{"formula": "Ga4Pd5Ca2", "sg": "#69", "xc": "r2SCAN meta-GGA", "C_abs/V of a small sphere in water (400–700 nm) [μm²/μm³]": 24, "C_abs/V of a small sphere in water (700–1350 nm) [μm²/μm³]": 4.8}
{"formula": "CdZr3H", "sg": "#221", "xc": "r2SCAN meta-GGA", "C_abs/V of a small sphere in water (400–700 nm) [μm²/μm³]": 17, "C_abs/V of a small sphere in water (700–1350 nm) [μm²/μm³]": 4.1}
{"formula": "InZnAg2", "sg": "#123", "xc": "r2SCAN meta-GGA", "C_abs/V of a small sphere in water (400–700 nm) [μm²/μm³]": 8.4, "C_abs/V of a small sphere in water (700–1350 nm) [μm²/μm³]": 2.3}
{"formula": "Ag6Mg6La", "sg": "#71", "xc": "r2SCAN meta-GGA", "C_abs/V of a small sphere in water (400–700 nm) [μm²/μm³]": 26, "C_abs/V of a small sphere in water (700–1350 nm) [μm²/μm³]": 2.5}
{"formula": "Ga3CuY", "sg": "#119", "xc": "r2SCAN meta-GGA", "C_abs/V of a small sphere in water (400–700 nm) [μm²/μm³]": 12, "C_abs/V of a small sphere in water (700–1350 nm) [μm²/μm³]": 4.7}
{"formula": "Zn8Ni4Ca", "sg": "#139", "xc": "r2SCAN meta-GGA", "C_abs/V of a small sphere in water (400–700 nm) [μm²/μm³]": 16, "C_abs/V of a small sphere in water (700–1350 nm) [μm²/μm³]": 5.3}
{"formula": "Cu4Ta5Ge4", "sg": "#87", "xc": "r2SCAN meta-GGA", "C_abs/V of a small sphere in water (400–700 nm) [μm²/μm³]": 13, "C_abs/V of a small sphere in water (700–1350 nm) [μm²/μm³]": 4.5}
{"formula": "BaAuInSn2", "sg": "Imm2", "xc": "r2SCAN meta-GGA", "C_abs/V of a small sphere in water (400–700 nm) [μm²/μm³]": 14, "C_abs/V of a small sphere in water (700–1350 nm) [μm²/μm³]": 5.4}
{"formula": "ZnNi3Ca2", "sg": "#194", "xc": "r2SCAN meta-GGA", "C_abs/V of a small sphere in water (400–700 nm) [μm²/μm³]": 20, "C_abs/V of a small sphere in water (700–1350 nm) [μm²/μm³]": 5.2}
{"formula": "Sr2NiO3F", "sg": "I4mm", "xc": "r²SCAN+U", "C_abs/V of a small sphere in water (400–700 nm) [μm²/μm³]": 9.5, "C_abs/V of a small sphere in water (700–1350 nm) [μm²/μm³]": 14}
{"formula": "RhNi2Ca2Ge2", "sg": "#51", "xc": "r2SCAN meta-GGA", "C_abs/V of a small sphere in water (400–700 nm) [μm²/μm³]": 23, "C_abs/V of a small sphere in water (700–1350 nm) [μm²/μm³]": 5.1}
{"formula": "Sn3Ru4Mg", "sg": "#139", "xc": "r2SCAN meta-GGA", "C_abs/V of a small sphere in water (400–700 nm) [μm²/μm³]": 15, "C_abs/V of a small sphere in water (700–1350 nm) [μm²/μm³]": 10}
{"formula": "Pd8Cu2Si", "sg": "C2/m", "xc": "r2SCAN meta-GGA", "C_abs/V of a small sphere in water (400–700 nm) [μm²/μm³]": 17, "C_abs/V of a small sphere in water (700–1350 nm) [μm²/μm³]": 4.5}
{"formula": "Sn4NiY", "sg": "#65", "xc": "r2SCAN meta-GGA", "C_abs/V of a small sphere in water (400–700 nm) [μm²/μm³]": 14, "C_abs/V of a small sphere in water (700–1350 nm) [μm²/μm³]": 3.9}
{"formula": "Au6Zn2In", "sg": "C2/m", "xc": "r2SCAN meta-GGA", "C_abs/V of a small sphere in water (400–700 nm) [μm²/μm³]": 17, "C_abs/V of a small sphere in water (700–1350 nm) [μm²/μm³]": 1.9}
{"formula": "Al2Ni4Zr", "sg": "#11", "xc": "r2SCAN meta-GGA", "C_abs/V of a small sphere in water (400–700 nm) [μm²/μm³]": 15, "C_abs/V of a small sphere in water (700–1350 nm) [μm²/μm³]": 5.2}
{"formula": "Al12GaMg16", "sg": "#217", "xc": "r2SCAN meta-GGA", "C_abs/V of a small sphere in water (400–700 nm) [μm²/μm³]": 4.9, "C_abs/V of a small sphere in water (700–1350 nm) [μm²/μm³]": 1.5}
{"formula": "Y4Ga12Ge", "sg": "Im-3m", "xc": "r2SCAN meta-GGA", "C_abs/V of a small sphere in water (400–700 nm) [μm²/μm³]": 11, "C_abs/V of a small sphere in water (700–1350 nm) [μm²/μm³]": 2.6}
{"formula": "Sc2CrAgC", "sg": "P4/mmm", "xc": "r2SCAN meta-GGA", "C_abs/V of a small sphere in water (400–700 nm) [μm²/μm³]": 19, "C_abs/V of a small sphere in water (700–1350 nm) [μm²/μm³]": 7.0}
{"formula": "In9Ni2Sr", "sg": "#191", "xc": "r2SCAN meta-GGA", "C_abs/V of a small sphere in water (400–700 nm) [μm²/μm³]": 12, "C_abs/V of a small sphere in water (700–1350 nm) [μm²/μm³]": 3.0}
{"formula": "Zn3AgPt4Sr2", "sg": "#115", "xc": "r2SCAN meta-GGA", "C_abs/V of a small sphere in water (400–700 nm) [μm²/μm³]": 20, "C_abs/V of a small sphere in water (700–1350 nm) [μm²/μm³]": 4.8}
{"formula": "IrB", "sg": "#194", "xc": "r2SCAN meta-GGA", "C_abs/V of a small sphere in water (400–700 nm) [μm²/μm³]": 10, "C_abs/V of a small sphere in water (700–1350 nm) [μm²/μm³]": 5.6}
{"formula": "Mo6SnSe8", "sg": "#148", "xc": "r2SCAN meta-GGA", "C_abs/V of a small sphere in water (400–700 nm) [μm²/μm³]": 7.4, "C_abs/V of a small sphere in water (700–1350 nm) [μm²/μm³]": 2.4}
{"formula": "Zn2AuSrSi", "sg": "#44", "xc": "r2SCAN meta-GGA", "C_abs/V of a small sphere in water (400–700 nm) [μm²/μm³]": 19, "C_abs/V of a small sphere in water (700–1350 nm) [μm²/μm³]": 6.5}
{"formula": "Zn4Ag3MgLa2", "sg": "#115", "xc": "r2SCAN meta-GGA", "C_abs/V of a small sphere in water (400–700 nm) [μm²/μm³]": 26, "C_abs/V of a small sphere in water (700–1350 nm) [μm²/μm³]": 4.9}
{"formula": "TlPd5Sb", "sg": "#123", "xc": "r2SCAN meta-GGA", "C_abs/V of a small sphere in water (400–700 nm) [μm²/μm³]": 19, "C_abs/V of a small sphere in water (700–1350 nm) [μm²/μm³]": 3.1}
{"formula": "BiSn3Pt4La2", "sg": "#115", "xc": "r2SCAN meta-GGA", "C_abs/V of a small sphere in water (400–700 nm) [μm²/μm³]": 21, "C_abs/V of a small sphere in water (700–1350 nm) [μm²/μm³]": 6.4}
{"formula": "IrCaN", "sg": "#131", "xc": "r2SCAN meta-GGA", "C_abs/V of a small sphere in water (400–700 nm) [μm²/μm³]": 24, "C_abs/V of a small sphere in water (700–1350 nm) [μm²/μm³]": 5.8}
{"formula": "U2PH2S", "sg": "#164", "xc": "r2SCAN meta-GGA", "C_abs/V of a small sphere in water (400–700 nm) [μm²/μm³]": 7.2, "C_abs/V of a small sphere in water (700–1350 nm) [μm²/μm³]": 7.0}
{"formula": "AuCuTi4", "sg": "#123", "xc": "r2SCAN meta-GGA", "C_abs/V of a small sphere in water (400–700 nm) [μm²/μm³]": 15, "C_abs/V of a small sphere in water (700–1350 nm) [μm²/μm³]": 3.9}
{"formula": "Zn2Au5Pd4", "sg": "#10", "xc": "r2SCAN meta-GGA", "C_abs/V of a small sphere in water (400–700 nm) [μm²/μm³]": 20, "C_abs/V of a small sphere in water (700–1350 nm) [μm²/μm³]": 5.7}
{"formula": "CrV2Ti", "sg": "#123", "xc": "r2SCAN meta-GGA", "C_abs/V of a small sphere in water (400–700 nm) [μm²/μm³]": 9.1, "C_abs/V of a small sphere in water (700–1350 nm) [μm²/μm³]": 6.2}